DFT results

hafnium triselenide (space group P2$_1$/m) was studied in HSE06 with spin-orbit coupling, where its E$_{inv}$ (HSE06, negative for inverted bands) equals 1.10 eV, its HSE06+SOC band gap equals 0.49 eV and its topological energy gap from the HSE06 hybrid functional equals 0.00 eV.
SrTe$_2$ (space group I4/mcm) was studied in HSE06 with spin-orbit coupling, where its E$_{inv}$ (HSE06, negative for inverted bands) equals 1.99 eV, its HSE06+SOC band gap equals 0.75 eV and its topological energy gap from the HSE06 hybrid functional equals 0.00 eV.
CuHg$_2$AlSe$_4$ (space group I$\bar{4}$) was studied in HSE06 with spin-orbit coupling, where its E$_{inv}$ (HSE06, negative for inverted bands) equals 0.81 eV, its HSE06+SOC band gap equals 0.79 eV and its topological energy gap from the HSE06 hybrid functional equals 0.00 eV.
Within HSE06 with spin-orbit coupling, pyrite-type rhodium(IV) oxide is found to have an E$_{inv}$ (HSE06, negative for inverted bands) of -0.48 eV, a HSE06+SOC band gap of 0.00 eV and a topological energy gap from the HSE06 hybrid functional of 0.00 eV.
K$_3$Au$_3$Sb$_2$ (space group R$\bar{3}$m) was studied in HSE06 with spin-orbit coupling, where its E$_{inv}$ (HSE06, negative for inverted bands) equals 1.18 eV, its HSE06+SOC band gap equals 1.18 eV and its topological energy gap from the HSE06 hybrid functional equals 0.00 eV.